{"formula": "AlInGa2O6", "sg": "R3", "xc": "DFT (PBE)", "volume [Å³ per atom]": 11}
{"formula": "WMoSe4", "sg": "C2/m", "xc": "r²SCAN+rVV10", "remark": "doubtful", "mean electron mass [electron masses]": 0.57}